Computed values

With DFT-r2SCAN, we obtain for an O atom (bonded to 1 In, 1 Ga and 2 Zn; 3.08 Å from the defect) at an O vacancy holding one H (charge +1; as H on metal; the missing O was bonded to 2 In, 1 Ga and 1 Zn; nearest metals Ga at 1.7 Å, Zn at 2.0 Å, In at 2.6 Å, In at 2.9 Å and Ga at 3.2 Å) in amorphous InGaZnO4 of low density (5.53 g/cm³) (remark: such values missed their lab check; a learned potential made the glass; the sign means little, as η is near 1) a C_Q(¹⁷O) of -1.43 MHz and a η (EFG) of 0.94.